Computed values

1. CuCr2Te3I [Ima2]: DFT (r2SCAN) max. atomic moment 3.21 μ_B, magnetization 0.38 T, absolute DOS spin polarization at EF 75 %, min(E_non-FM) − EFM 24 meV per magnetic atom [experimental value: CuCr2Te3I (spinel, Fd-3m): saturation moment per atom 0.586 μB]